{"formula": "cubic La2O3", "sg": "Ia-3", "case": "interstitial Ru", "xc": "DD-RSH-CAM", "remark": "a lower state may be missing; less sure for a partly filled d or f shell; r2SCAN misplaces the host's 4f levels; an unsure finite-size correction; the host's gap may be too wide; this method missed its lab check", "transition level above valence band (+5/+4) [eV]": 1.62, "transition level below conduction band (+5/+4) [eV]": 4.60}
{"formula": "amorphous phase of In-Ga-Zn-O with 1:2:1 cation stoichiometry", "case": "O atom (of a hydroxyl; neighbours Ga at 1.93 Å (which has 4 O), Zn at 1.98 Å (4 O), In at 2.43 Å (6 O); H at 0.985 Å; 0.99 Å from the defect) at an O vacancy holding two H (charge +2; as one H on metal and a hydroxyl; the missing O was bonded to 2 Ga and 1 Zn; nearest metals Ga at 1.6 Å, Zn at 2.7 Å, Ga at 2.8 Å, Ga at 2.8 Å and Ga at 3.1 Å)", "xc": "DFT (r2SCAN)", "remark": "such values missed their lab check; a learned potential made the glass", "quadrupole coupling C_Q of ¹⁷O [MHz]": -4.24, "field-gradient asymmetry η": 0.46}
{"formula": "substrate-free 1L 2H-MoSe₂ with one Mg adatom", "xc": "hybrid DFT (HSE06)", "remark": "not checked against measurements", "formation energy when neutral (from hcp Mg) [eV]": 1.38}
{"formula": "bare (0001)-oriented Ru", "case": "band of the rock of CH3 bonded to C (mixed with the twist of CH2 bonded to C and Zn; wag of CH2 bonded to C and Zn; the 4th highest in wavenumber of 4 such; 2 modes per cell) at the reacting site before the step ZnEt* → Zn* + Et* (earlier: ZnEt2 dissociates at its bond to Et), A_cell = 1.0 nm²", "xc": "r2SCAN+rVV10", "share of the named motion in the band [%]": 51}